| compound | space group | system | theory | remark | E_form [eV per atom] |
|---|---|---|---|---|---|
| Hf4TiN5 | I4/mmm, No. 139 | - | PET-MAD-S 1.6 (machine-learned potential) | - | -1.9 |
| ScGaO3 | C2/m, No. 12 | - | PBE | - | -2.7 |
| CoNiAl2 | P4/mmm | - | PBEsol | - | -0.6 |
| Bi3SbSe3Te3 | - | isolated sheet | SevenNet-0+D3(BJ) (machine-learned potential) | - | -0.2 |
| LiAsSe2 | C2/m, No. 12 | - | MACE-MPA-0 (machine-learned potential) | - | -0.6 |
| SnGeTe3Se | - | sheet | MACE-MPA-0 (machine-learned potential) | - | -0.1 |
| MgCaO2 | R-3m, No. 166 | - | PBE | doubtful: it includes the strain energy of another functional's geometry | -2.8 |
| spinel hafnium(IV) nitride | - | - | PBEsol | - | -1.8 |